Al2O3(0001) (α phase, clean surface), surface Al atom (bonded to 3 O, and to Cl of the adsorbate; 0.2 Å above the adsorbate-free surface's top heavy atom; one of 3 alike) beside reacted SiHCl3 (split into Cl2HSi (on Al and O) and Cl (on Al)), areal coverage of 0.73 per square nanometer by HSE06 ΔSCF on r2SCAN+rVV10 geometries (remark: its lab check passed, but had no case like this; its calibration, in a metal, may not carry over; other products may be lower) → Al 2p3/2 core-level binding energy (CLBE, from the surface's pre-adsorption vacuum level, aligned to one measured peak) 78.90 eV